DFT results

With r2SCAN, we obtain for CdHg3ZnSe5 (space group Imm2) a lowest optical phonon at the zone centre (negative if imaginary) of 15.22 cm⁻¹.
Calculations on Li2SiS3 (space group Cmc21) (at 8 GPa) with r2SCAN yield a lowest optical phonon at the zone centre (negative if imaginary) of 83.06 cm⁻¹, a mean electronic relative permittivity of 4.398 and a long-wavelength refractive index (mean over directions) of 2.097.
With HSE06, we obtain for Sr2Sn4Sb3As (space group Cm) a computed smallest direct gap of 0.380 eV.
With BEEF-vdW, we obtain for stannite Cu2CdSnS4 (space group I-42m) a volume of 22.3 Å³/atom.
Calculations on Ge4Si (space group R3m) with r2SCAN yield a lowest optical phonon at the zone centre (negative if imaginary) of 50.87 cm⁻¹.
Calculations on Sn2PtS4Se2 (space group P3m1) with PET-OMat-S+D3(BJ) (machine-learned potential) (remark: without LO-TO splitting) yield a highest zone-center phonon frequency of 337 cm-1.
With PBEsol, we obtain for Na2YInI6 (space group R3) a mean electron effective mass of 0.88 m_e.
With rVV10, we obtain for Pt4S5Te3 (space group P3m1) a lowest optical phonon at the zone centre (negative if imaginary) of 15.68 cm⁻¹.
Calculations on CaAg2SeTe (space group P3m1) (on the lattice of SrAg2SeTe) with HSE03 yield a computed band gap of 0.96 eV.
Calculations on CoNi3Cu2 (space group P3m1) with LDA yield a density of states within about 0.2 eV of the Fermi level of 1.022 states/eV per atom, a spin polarisation near the Fermi level of -60.84 % and a largest spin moment on one atom of 1.601 μB.
With rMS-RPBEl, we obtain for LaBi2O4Br (space group P4/mmm) a formation energy of -1.79 eV/atom.
Calculations on Rb6OTe2 (space group P-3m1) with PBEsol yield a static dielectric constant of 10.0.